According to transition-state theory on r2SCAN+rVV10, the reaction O-MoCl4* + N2H4 → O-MoCl3(NHNH2)* + HCl (co-reactant's ligand exchange; following O-H* + MoCl5 → O-MoCl4* + HCl; the grafted Mo is bonded to one O of the surface) on α-cristobalite SiO2(101) with single silanols (one OH per surface Si) at 4.9 per nm² (surface supercell of 1.63 nm²) (remark: this method missed its lab check on barriers; a lower path may exist) has a log10 k (s⁻¹) for barrier crossing from the adsorbed state, 100 °C of -5.0, a log10 k (s⁻¹) for barrier crossing from the adsorbed state, 200 °C of -1.3, a log10 k (s⁻¹) for barrier crossing from the adsorbed state, 300 °C of 1.0 and a log10 k (s⁻¹) for barrier crossing from the adsorbed state, 400 °C of 2.7.
At the optB88-vdW//r2SCAN+rVV10 level, the reaction O-H* + Mo(NMe2)4 → O-Mo(NMe2)3* + HNMe2 (Mo(NMe2)4 = tetrakis(dimethylamido)molybdenum) on amorphous MoO3 surface bearing 4.1 OH groups per square nanometer, a model of the native oxide on Mo metal (supercell area of 1.46 nm²) (remark: r2SCAN+rVV10 missed its lab check on barriers; a higher saddle may lie on the way; a structure isn't fully relaxed; an unconfirmed saddle; one patch of a glass that a learned potential made) shows a transition-state energy relative to the adsorbed state of 0.92 eV and an energy of the transition state with respect to the separated reactants of -2.70 eV.
At the r2SCAN+rVV10 level, the reaction P-O + HCl → P-Cl + H-O of one molecule with one P-O bond in phosphosilicate glass with one P to eight Si (modelled as Si32P4O74) (at one 1.57 Å bond picked as typical, with the attacked P bonded to 4 O, and the leaving O to 1 P and 1 Si at an angle of 122° to the bond, at the transition state) (remark: the glass is a bond-switching model) shows a Bader charge on P at the site of attack of 3.49 e, a leaving O Bader charge of -1.46 e, a Bader charge of the molecule-derived Cl of -0.60 e and a Bader charge q(H) of the transferred atom of 0.66 e.
According to r2SCAN ΔSCF, an O atom (of a hydroxyl; neighbours In at 2.18 Å (which has 5 O), In at 2.23 Å (6 O), In at 2.52 Å (6 O); H at 0.970 Å; 0.97 Å from the defect) at interstitial H (charge +1; as a hydroxyl; nearest metals In at 2.6 Å, In at 2.6 Å, In at 2.8 Å, Ga at 3.3 Å and In at 3.3 Å) in non-crystalline InGaZnO4 (remark: a learned potential made the glass; without the cell's charged background, about 0.2 eV higher per unit of positive charge) has an O 1s core-level binding energy shift relative to the O average in the defect-free film of 1.85 eV.
According to HSE06 (relaxed in HSE06), Cl on O's site in amorphous In-Ga-Zn oxide (In:Ga:Zn = 4:1:1) (at an O site originally bonded to Ga at 2.07 Å, In at 2.18 Å, In at 2.19 Å, In at 2.20 Å, Fermi level at the conduction band minimum, against ½Cl2 and ½O2) (remark: a learned potential made the glass; not checked against measurements; one site in one model) has a formation energy at charge +1 of 2.29 eV.
According to LDA, SrZrO3 perovskite (monodomain Pnma crystal, T = 0 K, strain clamped at the stress-free state, pseudocubic axes with a ≤ b ≤ c) (remark: not checked against measurements) has a dielectric constant along a between fields of ±1 MV/cm of 35.1, an a-axis polarisation induced by a field of 1 MV/cm of 3.02 μC/cm2 and a dielectric energy density under a field of 1 MV/cm applied along a of 1.50 J/cm³.
According to r2SCAN+rVV10, the reaction B-N + HF → B-F + H-N of one molecule with one B-N bond in amorphous SiBCN network in which 8% of the atoms are hydrogen (simulation cell Si28B24N54C8H10) (at one 1.44 Å bond picked for a low transition state, with the attacked B bonded to 3 N, and the leaving N to 1 H, 1 B and 1 Si at angles of 116° and 118° to the bond) (remark: this method missed its lab check on reaction energies; the glass is a bond-switching model; this glass's gap and easiest reactions may be those of defects; the attacked bond doesn't fully break) has a reaction free energy (25 °C, 1 bar of each gas) of -0.52 eV, a reaction free energy (400 °C, 1 bar of each gas) of 0.07 eV and a reaction free energy (900 °C, 1 bar of each gas) of 0.85 eV.
According to HSE06 on r2SCAN+rVV10 geometries, brookite TiO2 with 6 Ge for Ti in 8 formula units (one quasi-random cell, stress-free, space group Pc) (remark: not checked against measurements; the brookite cell's phonons weren't tested) has a calculated band gap of 4.66 eV.